TiV2O4 (Fd-3m), (111) surface, ending in half a plane of V over 4 O, from the bulk band edges / DFT-HSE06 / ionization potential: 3.39 eV